Simulation summary

Mo2TaV6 (C2/m) | r2SCAN | magnetization M 0.16 Bohr magnetons per atom
LaO12W4 (Im-3m) | r2SCAN+U | magnetization M 0.04 Bohr magnetons per atom
CePu4O10 (I4/mmm) | r2SCAN | magnetization M 0.00 Bohr magnetons per atom
BiCrNbO6 (Cmm2) | r2SCAN+U | magnetization M 0.00 Bohr magnetons per atom